First-principles data

According to HSE06 hybrid DFT, a lithium-for-tin substitution in tetragonal Sn2TiO4 (tin titanium oxide) (P42/mbc, tetragonal) (1 in every 8 substituted) (remark: doubtful: it includes the strain energy of another functional's geometry) has a ΔE_sub of -0.9 eV. At the r2SCAN+rVV10 level, a phosphorus-for-silicon substitution (site 4 of 8) in monoclinic SnGeSi4 (Pm, monoclinic) (1 in every 16 substituted) shows a ΔE_sub of 0.4 eV. At the HSE06 hybrid DFT level, a germanium-for-indium substitution in orthorhombic intermetallic Ba5Pt2In (Fmmm, orthorhombic) (1 in every 4 substituted) shows a ΔE_sub of -0.2 eV. According to r2SCAN meta-GGA, a lutetium-for-lanthanum substitution in orthorhombic LaCN2F (Cmcm, orthorhombic) (1 in every 6 substituted) has a ΔE_sub of 0.8 eV. According to HSE06 hybrid DFT, Ta substituting for Cu in delafossite ScCuO2 (R-3m) (1 in 7) (remark: doubtful: it includes the strain energy of another functional's geometry) has a ΔE_sub of 1.9 eV. At the DFT-LDA level, Au substituting for Mg in MgMoN2 (P63/mmc) (1 in 8) (remark: doubtful: it includes the strain energy of another functional's geometry) shows a ΔE_sub of 7.0 eV. At the HSE06 hybrid DFT level, an antimony-for-copper substitution in cubic CuBC4N4 (P-43m, cubic) (1 in every 4 substituted) (remark: doubtful: it includes the strain energy of another functional's geometry) shows a ΔE_sub of 3.5 eV. At the DFT-LDA level, Rh substituting for Zn in ilmenite-type ZnSnO3 (R-3) (1 in 8) (remark: doubtful: it includes the strain energy of another functional's geometry) shows a ΔE_sub of 3.0 eV. At the DFT (PBEsol) level, Ag substituting for Cu in Cu2SiTe4 (P-42m) (1 in 8) shows a ΔE_sub of 0.2 eV. According to PET-OMAD-S (machine-learned potential), a magnesium-for-vanadium substitution in A15 V3Ir (1 in every 24 substituted) has a ΔE_sub of 1.6 eV. At the r2SCAN+SOC level, a lead-for-magnesium substitution in tetragonal intermetallic Mg2Sc3Cu (P4/mmm, tetragonal) (1 in every 8 substituted) (remark: doubtful: it includes the strain energy of another functional's geometry) shows a ΔE_sub of -1.3 eV. According to HSE06 hybrid DFT, a nitrogen-for-carbon substitution (site 2 of 2) in tetragonal W4C3 (tungsten carbide) (I4/mmm, tetragonal) (1 in every 15 substituted) has a ΔE_sub of -0.1 eV. At the HSE06 hybrid DFT level, a copper-for-nickel substitution in orthorhombic Mg2NiO4 (magnesium nickel oxide) (Imma, orthorhombic) (1 in every 4 substituted) (remark: doubtful: it includes the strain energy of another functional's geometry) shows a ΔE_sub of 2.5 eV. According to HSE06 hybrid DFT, Li substituting for Zn in Pt9CuZn2 (P4/mmm) (1 in 8) has a ΔE_sub of -0.2 eV. According to DFT (PBEsol), a copper-for-magnesium substitution in tetragonal intermetallic Mg2AuAg (P4/mmm, tetragonal) (1 in every 16 substituted) has a ΔE_sub of 0.9 eV. According to DFT-LDA, a cobalt-for-palladium substitution in FeSi-type PdAl (1 in every 16 substituted) (remark: doubtful: it includes the strain energy of another functional's geometry) has a ΔE_sub of 1.2 eV.